DFT results

compound & system & theory & remark & result \\
\hline
Zn on Al's site near the interface of amorphous Al2O3 on amorphous InGaZnO4 & 1.3 Å into the amorphous Al2O3 from interface 2, at a site bonded to 4 O & TASK & one site in one model; the glass itself may hold the carrier; the same calculation in HSE06 missed its lab check & defect level (0/-1) above E$_V$ of a-InGaZnO$_4$ 0.09 eV \\
carbon on oxygen's site with extra hydrogen near the interface of amorphous SiO$_2$ on amorphous InGaZnO$_4$, model 2 & 3.7 Å from interface 1 on the amorphous InGaZnO$_4$ side & r2SCAN & one site in one model; one charge is only metastable; the glass itself may hold the carrier; includes a wider rearrangement of the stack; the same calculation in HSE06 missed its lab check & defect level (+1/0) above E$_V$ of a-InGaZnO$_4$ 1.67 eV \\
interstitial O atom in the vicinity of the a-HfO$_2$/a-InGaZnO$_4$ interface & d = 4.5 Å from interface 2 into a-InGaZnO$_4$, bonding: 2 O (q = +2), 1 In + 2 Zn (q = -2) & HISS & one site in one model; the defect moves or rebonds away from this site; not converged with the cell's size; its depth differs with its charge; the same calculation in HSE06 missed its lab check & defect level (0/-2) above E$_V$ of a-InGaZnO$_4$ 2.30 eV \\